First-principles data

Tl$_{3}$BiO$_{3}$ [P2$_{1}$3], (100) surface by DFT-r2SCAN (remark: perhaps lowered by a distortion) -> surface energy γ 0.19 J m⁻²
TaBeB [C2/m], (31-2) surface by DFT-r2SCAN -> surface energy γ 3.43 J m⁻²
ScFePt$_{2}$ [P4/mmm], (101) surface by DFT-r2SCAN -> surface energy γ 1.95 J m⁻²
Li$_{5}$BaYCdBi$_{2}$Sb$_{2}$ [P3m1], (0001) surface by DFT-r2SCAN (remark: may be polar) -> surface energy γ 0.54 J m⁻²
NaFeAlH$_{6}$ [P4$_{2}$/mmc], (112) surface, treated as non-magnetic by r²SCAN+rVV10 (remark: may be polar) -> surface energy γ 0.65 J m⁻²
LaBN$_{2}$ [P2$_{1}$], (100) surface by r²SCAN+rVV10 -> surface energy γ 1.26 J m⁻²
Rb$_{2}$Zn$_{5}$Sb$_{4}$ [Cmcm], (100) surface by DFT-r2SCAN -> surface energy γ 0.28 J m⁻²
K$_{5}$InSe$_{4}$ [P2$_{1}$/m], (10-1) surface by r²SCAN+rVV10 -> surface energy γ 0.32 J m⁻²
CuCON2BF4 (010) [Cm] by r²SCAN+U+rVV10 (remark: perhaps lowered by a distortion) -> surface energy γ 0.21 J m⁻²
HfNb$_{3}$O$_{6}$ [R-3], (21-31) surface by DFT-r2SCAN -> surface energy γ 1.30 J m⁻²
Mg2PbN [R-3m, no. 166], (0001) surface by DFT-r2SCAN -> surface energy γ 0.67 J m⁻²
RbKPt [Pnma], (010) surface by r²SCAN+rVV10 -> surface energy γ 0.40 J m⁻²